Pmn2_1 AgCd2GaS4 (100)/F-43m AlAs (110) junction by r2SCAN+rVV10 → work of separation 0.78 J/m², shortest distance across 2.27 Å, interface dipole 0.15 eV
amorphous Al0.9B0.1O1.29N0.14 on GaN by dielectric-dependent PBE0 (remark: a learned potential made the glass) → calculated insulator gap 6.759 eV
FeAl–β-Ga2O3 (001) interface by r2SCAN with HSE06 band edges (remark: this method failed its lab check) → electron barrier -0.06 eV, hole barrier 4.25 eV
Ni (111)/C-ended MoC (0001) (tungsten carbide structure) interface by r2SCAN+rVV10 → spacing 1.38 Å